Task: estimate the r2SCAN+U result for Fe₈Ti₃O₁₆ (P1̄, no. 2).
Answer: max. atomic moment 3.90 Bohr magnetons, magnetisation μ0M 0.61 T and energy gain of the FM state over the most stable alternative spin configuration -36 meV per magnetic atom

Q: What does r2SCAN give for ScTiPt₂ (I4/mmm, no. 139)?
A: The max. atomic moment is 0.61 Bohr magnetons, the magnetisation μ0M is 0.00 T, the Fermi-level spin polarization magnitude is 0.00 % and the energy gain of the FM state over the most stable alternative spin configuration is -8 meV per magnetic atom.

Q: What does r2SCAN give for TbMoFe₁₁ (Imm2, no. 44) (remark: 4f moments left out)?
A: The max. atomic moment is 2.95 Bohr magnetons, the magnetisation μ0M is 1.74 T, the Fermi-level spin polarization magnitude is 4 % and the energy gain of the FM state over the most stable alternative spin configuration is 63 meV per magnetic atom.

Q: What does r2SCAN give for Ru2WO6 (P21/c) (remark: the magnetic order is undecided)?
A: The max. atomic moment is 0.65 Bohr magnetons, the magnetisation μ0M is 0.00 T, the Fermi-level spin polarization magnitude is 0.00 % and the energy gain of the FM state over the most stable alternative spin configuration is -1 meV per magnetic atom.

Q: What does r2SCAN+U give for CuVF₃ (P4mm, no. 99)?
A: The max. atomic moment is 1.76 Bohr magnetons, the magnetisation μ0M is 0.00 T, the Fermi-level spin polarization magnitude is 0.00 % and the energy gain of the FM state over the most stable alternative spin configuration is -38 meV per magnetic atom.

Task: estimate the r2SCAN result for Hf₄Fe₇Co (P6̄2m, no. 189).
Answer: max. atomic moment 2.60 Bohr magnetons, magnetisation μ0M 0.98 T, Fermi-level spin polarization magnitude 12 % and energy gain of the FM state over the most stable alternative spin configuration 77 meV per magnetic atom

Task: estimate the r2SCAN result for MnAl₃Ge (Pmm2, no. 25).
Answer: max. atomic moment 3.14 Bohr magnetons, magnetisation μ0M 0.00 T, Fermi-level spin polarization magnitude 1 % and energy gain of the FM state over the most stable alternative spin configuration -78 meV per magnetic atom

Q: What does r2SCAN+rVV10 give for CoNi₂Zn₂P₂S₂ (P1, no. 1) (remark: the magnetic order is undecided)?
A: The max. atomic moment is 0.92 Bohr magnetons, the magnetisation μ0M is 0.01 T, the Fermi-level spin polarization magnitude is 5 % and the energy gain of the FM state over the most stable alternative spin configuration is -1 meV per magnetic atom.

Q: What does r2SCAN give for SrCa₂In₂N₄ (P2₁/m, no. 11)?
A: The max. atomic moment is 0.24 Bohr magnetons, the magnetisation μ0M is 0.00 T, the Fermi-level spin polarization magnitude is 0.00 % and the energy gain of the FM state over the most stable alternative spin configuration is -60 meV per magnetic atom.

Q: What does r2SCAN give for V₃Fe₅Zn₂ (R3m, no. 160)?
A: The max. atomic moment is 2.69 Bohr magnetons, the magnetisation μ0M is 0.00 T and the Fermi-level spin polarization magnitude is 0.00 %.

Q: What does r2SCAN give for Er₂Y₂Fe₂NiCuC₄ (P4̄m2, no. 115) (remark: 4f moments left out)?
A: The max. atomic moment is 1.87 Bohr magnetons, the magnetisation μ0M is 0.00 T, the Fermi-level spin polarization magnitude is 0.00 % and the energy gain of the FM state over the most stable alternative spin configuration is -34 meV per magnetic atom.

Q: What does r2SCAN give for Mn₂Pd (Pmma, no. 51)?
A: The max. atomic moment is 4.09 Bohr magnetons, the magnetisation μ0M is 0.00 T, the Fermi-level spin polarization magnitude is 0.00 % and the energy gain of the FM state over the most stable alternative spin configuration is -169 meV per magnetic atom.

Q: What does r2SCAN+rVV10 give for chalcopyrite MnSnAs₂?
A: The max. atomic moment is 4.10 Bohr magnetons, the magnetisation μ0M is 0.00 T and the energy gain of the FM state over the most stable alternative spin configuration is -104 meV per magnetic atom.

Task: estimate the HSE06 result for FeIn₂AlO₆ (P6̄m2, no. 187).
Answer: max. atomic moment 3.85 Bohr magnetons, magnetisation μ0M 0.00 T and energy gain of the FM state over the most stable alternative spin configuration -197 meV per magnetic atom

Task: estimate the r2SCAN+U+rVV10 result for MnInO(AsO₄) (Pnma, no. 62).
Answer: max. atomic moment 4.24 Bohr magnetons, magnetisation μ0M 0.00 T and energy gain of the FM state over the most stable alternative spin configuration -9 meV per magnetic atom

Q: What does r2SCAN give for Mg₃Ni₃Rh₈Ga₂ (Pm3̄m, no. 221)?
A: The max. atomic moment is 1.21 Bohr magnetons, the magnetisation μ0M is 0.37 T, the Fermi-level spin polarization magnitude is 12 % and the energy gain of the FM state over the most stable alternative spin configuration is 87 meV per magnetic atom.

Task: estimate the r2SCAN result for Ba₃ScRhBi₄ (Cm, no. 8) (remark: the magnetic order is undecided).
Answer: max. atomic moment 0.19 Bohr magnetons, magnetisation μ0M 0.01 T, Fermi-level spin polarization magnitude 3 % and energy gain of the FM state over the most stable alternative spin configuration 0.0 meV per magnetic atom

Q: What does r2SCAN give for Nb₂MoO₆ (P1̄, no. 2)?
A: The max. atomic moment is 1.08 Bohr magnetons, the magnetisation μ0M is 0.00 T and the energy gain of the FM state over the most stable alternative spin configuration is -93 meV per magnetic atom.

Q: What does r2SCAN+U+rVV10 give for VF₃ (R3̄c, no. 167) (remark: the magnetic order is undecided)?
A: The max. atomic moment is 1.55 Bohr magnetons, the magnetisation μ0M is 0.49 T and the energy gain of the FM state over the most stable alternative spin configuration is 0.2 meV per magnetic atom.

Q: What does r2SCAN+U give for Mo₂O₅ (C2/m, no. 12)?
A: The max. atomic moment is 0.39 Bohr magnetons, the magnetisation μ0M is 0.00 T and the energy gain of the FM state over the most stable alternative spin configuration is -134.3 meV per magnetic atom.

Task: estimate the r2SCAN+U result for Cu6CoMo4O16 (F-43m) (remark: the magnetic order is undecided).
Answer: max. atomic moment 2.50 Bohr magnetons, magnetisation μ0M 0.03 T and energy gain of the FM state over the most stable alternative spin configuration 0.0 meV per magnetic atom

Q: What does r2SCAN+U give for LiV₂O₃ (C2/m, no. 12)?
A: The max. atomic moment is 1.82 Bohr magnetons, the magnetisation μ0M is 0.00 T, the Fermi-level spin polarization magnitude is 0.00 % and the energy gain of the FM state over the most stable alternative spin configuration is -149 meV per magnetic atom.

Q: What does r2SCAN+rVV10 give for MnTiTe₂ (P2₁/c, no. 14)?
A: The max. atomic moment is 3.83 Bohr magnetons, the magnetisation μ0M is 0.00 T and the energy gain of the FM state over the most stable alternative spin configuration is -3.7 meV per magnetic atom.

Task: estimate the r2SCAN result for Ti₇MnAl₂₄ (P4/mmm, no. 123).
Answer: max. atomic moment 3.11 Bohr magnetons, magnetisation μ0M 0.00 T, Fermi-level spin polarization magnitude 0.00 % and energy gain of the FM state over the most stable alternative spin configuration -27 meV per magnetic atom

Q: What does r2SCAN give for V₄MnFe₂ (P4/mmm, no. 123)?
A: The max. atomic moment is 2.54 Bohr magnetons, the magnetisation μ0M is 0.14 T and the Fermi-level spin polarization magnitude is 12 %.

Task: estimate the r2SCAN result for ZnPdScF₇ (P2₁/c, no. 14).
Answer: max. atomic moment 1.40 Bohr magnetons, magnetisation μ0M 0.00 T and energy gain of the FM state over the most stable alternative spin configuration -27 meV per magnetic atom

Task: estimate the r2SCAN result for U₃N₅ (C2/c, no. 15).
Answer: max. atomic moment 0.93 Bohr magnetons, magnetisation μ0M 0.31 T, Fermi-level spin polarization magnitude 100 % and energy gain of the FM state over the most stable alternative spin configuration 11 meV per magnetic atom

Task: estimate the r2SCAN result for TiMn₇Co₁₆Si₈ (Fm3̄m, no. 225).
Answer: max. atomic moment 3.15 Bohr magnetons, magnetisation μ0M 1.23 T, Fermi-level spin polarization magnitude 100 % and energy gain of the FM state over the most stable alternative spin configuration 51 meV per magnetic atom

Q: What does r2SCAN give for TiV5ZnGa (Cmmm)?
A: The max. atomic moment is 1.31 Bohr magnetons, the magnetisation μ0M is 0.00 T, the Fermi-level spin polarization magnitude is 0.00 % and the energy gain of the FM state over the most stable alternative spin configuration is -54 meV per magnetic atom.

Q: What does HSE06 give for MnS (P4/nmm, no. 129)?
A: The max. atomic moment is 4.24 Bohr magnetons, the magnetisation μ0M is 0.00 T and the energy gain of the FM state over the most stable alternative spin configuration is -250.3 meV per magnetic atom.
Experimentally, MnS (α, Fm-3m) has an ordered moment of 5 μB (for Mn, 4.2 K).

Q: What does r2SCAN give for V₃CrFe₂ (P3̄m1, no. 164)?
A: The max. atomic moment is 2.48 Bohr magnetons, the magnetisation μ0M is 0.20 T and the Fermi-level spin polarization magnitude is 9 %.

Task: estimate the r2SCAN+U result for Mn₂SiO₄ (R3̄, no. 148).
Answer: max. atomic moment 4.05 Bohr magnetons, magnetisation μ0M 0.00 T and energy gain of the FM state over the most stable alternative spin configuration -74 meV per magnetic atom
Experiment gives Mn2SiO4 (orthorhombic, Pnma) an ordered moment of 5 μB (for Mn, 4.2 K).